Computed values

crystal, functional, remark, (0/+1) defect level above the top of the valence band [eV], donor ionization energy (0/+1) [eV], (+1/0) charge transition level relative to the vacuum level [eV], acceptor ionization energy (−1/0) [eV], (−1/0) defect level below the bottom of the conduction band [eV], (0/-1) charge transition level relative to the vacuum level [eV]
Ni_Se defect in a free-standing 2H-MoSe₂ monolayer, HSE06, such values missed their lab check, 0.35, 1.62, -5.37, 1.61, 0.36, -4.11